Simulation summary

supported Mn_5 cluster on bare RuAl(110), non-reacted adsorption configuration / PBEsol (remark: the same calculation in r2SCAN+rVV10 missed its lab check) / E_upright/heaped − E_flat: 1.88 eV
free-standing α-PbO2-type (Pbcn) GeO2(100) slab with 6 cation layers, indices for (a, b, c) = (4.3, 5.3, 4.8) Å, 1 H2O(ads) per 25 Å² on each side / r2SCAN+rVV10 (remark: not checked against measurements) / average bond length of 2-fold coordinated surface O: 1.79 angstrom / average Bader charge of surface O_2c: -1.21 e / average bond length of 3-fold coordinated surface O: 1.89 angstrom / average Bader charge of surface O_3c: -1.30 e / average M–OH bond length for surface OH coordinated to 1 cation: 1.79 angstrom / average q_Bader of surface OH bound to 1 cation: -0.62 e